Calculated properties

Al2MnPd9 (space group P-3m1, #164) | BEEF-vdW | electronic density of states near the Fermi level (within about 0.4 eV): 0.800 states/eV per atom | spin polarisation in the vicinity of the Fermi level: 3.27 % | maximum spin magnetic moment on a single atom: 4.002 μ_B
Mo3Se2SnTe6 (space group P3m1, #156) | BEEF-vdW | cell volume per atom: 27.2 Å³ per atom
HOScSe (space group P21/m, #11) | DFT-PBEsol | lowest zone-center optical phonon frequency (negative if imaginary): 96.49 1/cm | direction-averaged optical dielectric constant: 7.202 | mean long-wavelength refractive index: 2.684
TaNbMoP3 (space group R3) | PBEsol+DMFT | max. long-lived d moment (PM state): 0.079 μ_B | largest instantaneous d-electron local moment: 1.740 μ_B | quasiparticle mass enhancement factor m*/mb: 1.065
Ru2Rh2Co (space group Immm) | PBEsol+DMFT | max. long-lived d moment (PM state): 0.580 μ_B | largest instantaneous d-electron local moment: 1.607 μ_B | quasiparticle mass enhancement factor m*/mb: 1.506
Ba2Bi2O2Se3 (space group C2/m, #12) | DFT-PBEsol | lowest zone-center optical phonon frequency (negative if imaginary): 52.14 1/cm | direction-averaged optical dielectric constant: 9.373 | mean long-wavelength refractive index: 3.062
MoO3Y (space group Pnma, #62), uniaxially strained by +2.4% along [001], zero transverse strain | r²SCAN+D3(BJ)-ATM (remark: not the ground state) | magnetic moment per atom: 0.60 μB/atom
O6Se2Sn (space group P21/c, #14) | DFT (LDA) | calculated E_gap: 3.43 eV
anti-ThCr2Si2-type BiGd2O2, uniaxially strained by +1% along [001], zero transverse strain | PBEsol+U | electronic density of states near the Fermi level (within about 0.2 eV): 0.125 states/eV per atom | spin polarisation in the vicinity of the Fermi level: -0.81 % | maximum spin magnetic moment on a single atom: 6.856 μ_B
ordered TaTiGe0.5Si0.5 (space group P4mm, #99), fixed Zr2Ti2GeSi cell | MACE-MPA-0 (machine-learned potential) | lowest zone-center optical phonon frequency (negative if imaginary): 46.69 1/cm
Co5Si (space group Cmmm) | vdW-DF-cx | magnetic moment per atom: 0.87 μB/atom
ε-tantalum nitride (space group P-62m, #189) | HISS | electronic density of states near the Fermi level (within about 0.4 eV): 0.065 states/eV per atom
BCNb2 (space group Amm2, #38) | DFT-r2SCAN | theoretical density: 7.915 g/cm³ | average distance from each atom to its closest neighbor: 2.106 angstrom | cell length a: 3.095 angstrom | lattice constant b: 3.288 angstrom | length of lattice vector c: 8.602 angstrom | mean distance d_avg of the 7 nearest atoms from the Nb site: 2.407 angstrom
rock-salt titanium nitride, under +1.2% shear between [001] and [110] | rSCAN | calculated E_gap: 0.00 eV; vs observed: unstrained TiN (rock-salt (B1), Fm-3m): band gap = 0 eV (a metal, no gap)
AsKS2 (space group P-3m1, #164) | PET-OMat-S+D3(BJ) (machine-learned potential) | elastic stiffness coefficient c44: 29.73 GPa | isotropic Poisson ratio (VRH): 0.258 | longitudinal acoustic velocity (polycrystalline average): 5.196 km s⁻¹ | transverse acoustic velocity vT in polycrystalline form: 2.966 km s⁻¹ | θD from elastic constants: 346.7 K
ordered Hg0.25Mg0.75Se (space group P-43m, #215) | DD-r²SCANH | calculated E_gap: 2.86 eV
Ag3Al (space group Pm-3m, #221) | DFT-HSE06 | electronic density of states near the Fermi level (within about 0.2 eV): 0.241 states/eV per atom | average Fermi velocity: 13.80 10⁵ m/s
ordered Al0.5Ga1.5NP (space group P3m1, #156) | DFT (LDA) | cell volume per atom: 15.3 Å³ per atom
Ti4Si3GeSe4 (space group I-42m) | DFT-PBEsol | theoretical density: 5.770 g/cm³ | average distance from each atom to its closest neighbor: 2.578 angstrom | cell length a: 4.935 angstrom | length of lattice vector c: 15.70 angstrom | mean distance d_avg of the 4 nearest atoms from the Se site: 2.641 angstrom
AlPSi (space group R3m, #160), +2.25% biaxial strain in (11-20), no Poisson relaxation | DFT-PBEsol | strain energy: 13.15 meV/atom | avg. in-plane stress (+ = tension): 4.406 GPa
ZrTiAu (space group I4mm) | DFT-PBEsol | resistivity ρ at 300 K: 25.8 uOhm cm
YZrAl4 (space group F-43m) | DFT-r2SCAN | cell length a: 7.674 angstrom | theoretical density: 4.233 g/cm³ | average distance from each atom to its closest neighbor: 2.865 angstrom
Al2Co3Ga (space group P-3m1, #164) | DFT-HSE06 (remark: doubtful: it includes the strain energy of another functional's geometry) | CoAl–CoGa mixing energy (Pm-3m endmembers as reference): -1.063 meV/atom
ordered In0.25Ga0.5Al0.25Sb0.5As0.5 (space group Amm2, #38) | DFT-r2SCAN | E_f: -0.31 eV per atom
Pb4GeS3Se2 (space group I4mm) | DFT-r2SCAN | cell volume per atom: 27.0 Å³ per atom
GaHfNi6 (space group P4/mmm, #123) | PET-OMat-S (machine-learned potential) | Hill-averaged shear modulus GH: 85.17 GPa | Hill Young's modulus EH: 221.1 GPa | elastic stiffness coefficient c11: 260.9 GPa | elastic stiffness coefficient c12: 134.8 GPa | elastic stiffness coefficient c13: 150.5 GPa | elastic stiffness coefficient c33: 247.2 GPa
FeC2N2S2 (space group C2/m), -1.5% uniaxial strain along [100] | rVV10 (remark: not the ground state) | magnetic moment per atom: 0.57 μB/atom
ordered Hg0.25Zn0.75S0.5Se0.5 (space group Pm, #6), uniaxially strained by +2% along [100] | DFT-HSE06 | cell volume per atom: 23.2 Å³ per atom
ordered Hg0.375Zn0.625S0.625Se0.375 (space group P3m1, #156), -2.4% isotropic strain within the (0001) plane | DFT-HSE06 | calculated minimum direct band gap: 0.553 eV | strain energy: 9.433 meV/atom | avg. in-plane stress (+ = tension): -2.783 GPa
CaF6NaRb2 (space group Fm-3m, #225), under an applied pressure of 6 GPa | DFT-HSE06 (remark: without LO-TO splitting) | top zone-centre optical mode: 470 1/cm
In4NP3 (space group Amm2, #38) | PET-MAD-S 1.6 (machine-learned potential) | cell volume per atom: 22.9 Å³ per atom
bcc tungsten, uniaxially strained by +1% along [111] | optB86b-vdW | ρ0λ within the basal plane: 8.132 10⁻¹⁶ Ω m² | ρλ along the c-axis: 8.149 10⁻¹⁶ Ω m² | strain energy: 1.566 meV/atom | stress along the uniaxial loading direction (positive for tension): 3.351 GPa